Formula & Case & Functional & Remark & Result \\
\hline
gaseous SeCl2 & name: selenium dichloride & G0W0@ωB97X-D3(BJ)//ωB97X-D3(BJ) & not checked against measurements & vertical ionization energy from occupied level 7 (counted from the HOMO, degenerate levels as one) 21.5 eV; vertical ionization energy from occupied level 8 (counted from the HOMO, degenerate levels as one) 25.7 eV; vertical ionization energy from occupied level 9 (counted from the HOMO, degenerate levels as one) 27.2 eV \\
gaseous ZrCl3(NH2) & name: amidotrichlorozirconium & G0W0@ωB97X-D3(BJ)//ωB97X-D3(BJ) & not checked against measurements & vertical ionization energy from occupied level 7 (counted from the HOMO, degenerate levels as one) 13.4 eV; vertical ionization energy from occupied level 8 (counted from the HOMO, degenerate levels as one) 14.2 eV; vertical ionization energy from occupied level 9 (counted from the HOMO, degenerate levels as one) 17.2 eV; vertical ionization energy from occupied level 10 (counted from the HOMO, degenerate levels as one) 24.5 eV; vertical ionization energy from occupied level 11 (counted from the HOMO, degenerate levels as one) 26.7 eV; vertical ionization energy from occupied level 12 (counted from the HOMO, degenerate levels as one) 38.5 eV \\
gaseous GeMeBr2 & name: dibromo(methyl)germanium & G0W0@ωB97X-D3(BJ)//ωB97X-D3(BJ) & not checked against measurements & vertical ionization energy from occupied level 7 (counted from the HOMO, degenerate levels as one) 12.6 eV; vertical ionization energy from occupied level 8 (counted from the HOMO, degenerate levels as one) 12.6 eV; vertical ionization energy from occupied level 9 (counted from the HOMO, degenerate levels as one) 15.2 eV; vertical ionization energy from occupied level 10 (counted from the HOMO, degenerate levels as one) 16.5 eV; vertical ionization energy from occupied level 11 (counted from the HOMO, degenerate levels as one) 17.1 eV; vertical ionization energy from occupied level 12 (counted from the HOMO, degenerate levels as one) 23.2 eV \\
gaseous InMe(tBu) & name: (tert-butyl)(methyl)indium & G0W0@ωB97X-D3(BJ)//ωB97X-D3(BJ) & not checked against measurements & vertical ionization energy from occupied level 7 (counted from the HOMO, degenerate levels as one) 13.1 eV; vertical ionization energy from occupied level 8 (counted from the HOMO, degenerate levels as one) 13.5 eV; vertical ionization energy from occupied level 9 (counted from the HOMO, degenerate levels as one) 13.7 eV; vertical ionization energy from occupied level 10 (counted from the HOMO, degenerate levels as one) 14.9 eV; vertical ionization energy from occupied level 11 (counted from the HOMO, degenerate levels as one) 15.4 eV; vertical ionization energy from occupied level 12 (counted from the HOMO, degenerate levels as one) 17.7 eV \\
gaseous Ti(SH)2 & name: bis(sulfanyl)titanium & G0W0@ωB97X-D3(BJ)//ωB97X-D3(BJ) & not checked against measurements & vertical ionization energy from occupied level 7 (counted from the HOMO, degenerate levels as one) 11.2 eV; vertical ionization energy from occupied level 8 (counted from the HOMO, degenerate levels as one) 13.7 eV; vertical ionization energy from occupied level 9 (counted from the HOMO, degenerate levels as one) 21.6 eV \\
gaseous SiMe(CF3) & name: methyl(trifluoromethyl)silicon & G0W0@ωB97X-D3(BJ)//ωB97X-D3(BJ) & - & vertical ionization energy from occupied level 7 (counted from the HOMO, degenerate levels as one) 15.6 eV; vertical ionization energy from occupied level 8 (counted from the HOMO, degenerate levels as one) 16.5 eV; vertical ionization energy from occupied level 9 (counted from the HOMO, degenerate levels as one) 19.6 eV; vertical ionization energy from occupied level 10 (counted from the HOMO, degenerate levels as one) 19.6 eV \\
gaseous SiEt3Cl & name: chlorotriethylsilane & G0W0@ωB97X-D3(BJ)//ωB97X-D3(BJ) & - & vertical ionization energy from occupied level 7 (counted from the HOMO, degenerate levels as one) 13.2 eV; vertical ionization energy from occupied level 8 (counted from the HOMO, degenerate levels as one) 13.6 eV; vertical ionization energy from occupied level 9 (counted from the HOMO, degenerate levels as one) 14.1 eV; vertical ionization energy from occupied level 10 (counted from the HOMO, degenerate levels as one) 14.7 eV; vertical ionization energy from occupied level 11 (counted from the HOMO, degenerate levels as one) 15.3 eV; vertical ionization energy from occupied level 12 (counted from the HOMO, degenerate levels as one) 15.7 eV \\
gaseous BH2(NiPr2) & name: (diisopropylamino)borane & G0W0@ωB97X-D3(BJ)//ωB97X-D3(BJ) & - & vertical ionization energy from occupied level 7 (counted from the HOMO, degenerate levels as one) 13.8 eV; vertical ionization energy from occupied level 8 (counted from the HOMO, degenerate levels as one) 14.3 eV; vertical ionization energy from occupied level 9 (counted from the HOMO, degenerate levels as one) 14.7 eV; vertical ionization energy from occupied level 10 (counted from the HOMO, degenerate levels as one) 15.0 eV; vertical ionization energy from occupied level 11 (counted from the HOMO, degenerate levels as one) 15.4 eV; vertical ionization energy from occupied level 12 (counted from the HOMO, degenerate levels as one) 16.3 eV \\
gaseous RuF5 & name: ruthenium pentafluoride & G0W0@ωB97X-D3(BJ)//ωB97X-D3(BJ) & not checked against measurements & vertical ionization energy from occupied level 7 (counted from the HOMO, degenerate levels as one) 16.1 eV; vertical ionization energy from occupied level 8 (counted from the HOMO, degenerate levels as one) 16.7 eV; vertical ionization energy from occupied level 9 (counted from the HOMO, degenerate levels as one) 17.2 eV; vertical ionization energy from occupied level 10 (counted from the HOMO, degenerate levels as one) 17.8 eV; vertical ionization energy from occupied level 11 (counted from the HOMO, degenerate levels as one) 18.9 eV; vertical ionization energy from occupied level 12 (counted from the HOMO, degenerate levels as one) 19.3 eV \\
gaseous SiH(OH)3 & name: trihydroxysilane & G0W0@ωB97X-D3(BJ)//ωB97X-D3(BJ) & - & vertical ionization energy from occupied level 7 (counted from the HOMO, degenerate levels as one) 15.2 eV; vertical ionization energy from occupied level 8 (counted from the HOMO, degenerate levels as one) 18.2 eV; vertical ionization energy from occupied level 9 (counted from the HOMO, degenerate levels as one) 19.9 eV \\
gaseous CrO2(OH)(OtBu) & name: (tert-butoxo)(hydroxo)dioxochromium & G0W0@ωB97X-D3(BJ)//ωB97X-D3(BJ) & not checked against measurements & vertical ionization energy from occupied level 7 (counted from the HOMO, degenerate levels as one) 13.5 eV; vertical ionization energy from occupied level 8 (counted from the HOMO, degenerate levels as one) 13.6 eV; vertical ionization energy from occupied level 9 (counted from the HOMO, degenerate levels as one) 13.7 eV; vertical ionization energy from occupied level 10 (counted from the HOMO, degenerate levels as one) 14.0 eV; vertical ionization energy from occupied level 11 (counted from the HOMO, degenerate levels as one) 14.1 eV; vertical ionization energy from occupied level 12 (counted from the HOMO, degenerate levels as one) 14.4 eV \\
gaseous GeCl2(NEt2) & name: dichloro(diethylamido)germanium & G0W0@ωB97X-D3(BJ)//ωB97X-D3(BJ) & not checked against measurements & vertical ionization energy from occupied level 7 (counted from the HOMO, degenerate levels as one) 12.1 eV; vertical ionization energy from occupied level 8 (counted from the HOMO, degenerate levels as one) 12.4 eV; vertical ionization energy from occupied level 9 (counted from the HOMO, degenerate levels as one) 12.4 eV; vertical ionization energy from occupied level 10 (counted from the HOMO, degenerate levels as one) 12.9 eV; vertical ionization energy from occupied level 11 (counted from the HOMO, degenerate levels as one) 12.9 eV; vertical ionization energy from occupied level 12 (counted from the HOMO, degenerate levels as one) 13.4 eV \\
gaseous CrF3 & name: chromium trifluoride & G0W0@ωB97X-D3(BJ)//ωB97X-D3(BJ) & not checked against measurements & vertical ionization energy from occupied level 7 (counted from the HOMO, degenerate levels as one) 16.8 eV; vertical ionization energy from occupied level 8 (counted from the HOMO, degenerate levels as one) 36.7 eV \\
gaseous GeMe3(NEt2) & name: (diethylamino)trimethylgermane & G0W0@ωB97X-D3(BJ)//ωB97X-D3(BJ) & - & vertical ionization energy from occupied level 7 (counted from the HOMO, degenerate levels as one) 13.7 eV; vertical ionization energy from occupied level 8 (counted from the HOMO, degenerate levels as one) 13.9 eV; vertical ionization energy from occupied level 9 (counted from the HOMO, degenerate levels as one) 14.3 eV; vertical ionization energy from occupied level 10 (counted from the HOMO, degenerate levels as one) 14.7 eV; vertical ionization energy from occupied level 11 (counted from the HOMO, degenerate levels as one) 15.5 eV; vertical ionization energy from occupied level 12 (counted from the HOMO, degenerate levels as one) 15.8 eV \\
gaseous Ru(CO)4(NCMe) & name: (acetonitrile)tetracarbonylruthenium & G0W0@ωB97X-D3(BJ)//ωB97X-D3(BJ) & not checked against measurements & vertical ionization energy from occupied level 7 (counted from the HOMO, degenerate levels as one) 16.6 eV; vertical ionization energy from occupied level 8 (counted from the HOMO, degenerate levels as one) 17.0 eV; vertical ionization energy from occupied level 9 (counted from the HOMO, degenerate levels as one) 18.2 eV; vertical ionization energy from occupied level 10 (counted from the HOMO, degenerate levels as one) 18.4 eV; vertical ionization energy from occupied level 11 (counted from the HOMO, degenerate levels as one) 18.7 eV; vertical ionization energy from occupied level 12 (counted from the HOMO, degenerate levels as one) 25.9 eV \\
gaseous NH2 & name: amino radical & G0W0@ωB97X-D3(BJ)//ωB97X-D3(BJ) & not checked against measurements & vertical ionization energy from occupied level 7 (counted from the HOMO, degenerate levels as one) 28.1 eV \\
gaseous WBr3 & name: tungsten tribromide & G0W0@ωB97X-D3(BJ)//ωB97X-D3(BJ) & not checked against measurements & vertical ionization energy from occupied level 7 (counted from the HOMO, degenerate levels as one) 12.6 eV; vertical ionization energy from occupied level 8 (counted from the HOMO, degenerate levels as one) 12.9 eV; vertical ionization energy from occupied level 9 (counted from the HOMO, degenerate levels as one) 13.6 eV; vertical ionization energy from occupied level 10 (counted from the HOMO, degenerate levels as one) 24.2 eV \\
gaseous CH3OO & name: methylperoxyl radical & G0W0@ωB97X-D3(BJ)//ωB97X-D3(BJ) & not checked against measurements & vertical ionization energy from occupied level 7 (counted from the HOMO, degenerate levels as one) 15.0 eV; vertical ionization energy from occupied level 8 (counted from the HOMO, degenerate levels as one) 17.0 eV; vertical ionization energy from occupied level 9 (counted from the HOMO, degenerate levels as one) 17.4 eV; vertical ionization energy from occupied level 10 (counted from the HOMO, degenerate levels as one) 17.5 eV; vertical ionization energy from occupied level 11 (counted from the HOMO, degenerate levels as one) 17.9 eV; vertical ionization energy from occupied level 12 (counted from the HOMO, degenerate levels as one) 18.0 eV \\
gaseous Ag(MeCp) & name: (methylcyclopentadienyl)silver & G0W0@ωB97X-D3(BJ)//ωB97X-D3(BJ) & not checked against measurements & vertical ionization energy from occupied level 7 (counted from the HOMO, degenerate levels as one) 12.4 eV; vertical ionization energy from occupied level 8 (counted from the HOMO, degenerate levels as one) 12.5 eV; vertical ionization energy from occupied level 9 (counted from the HOMO, degenerate levels as one) 12.9 eV; vertical ionization energy from occupied level 10 (counted from the HOMO, degenerate levels as one) 13.4 eV; vertical ionization energy from occupied level 11 (counted from the HOMO, degenerate levels as one) 13.8 eV; vertical ionization energy from occupied level 12 (counted from the HOMO, degenerate levels as one) 13.9 eV \\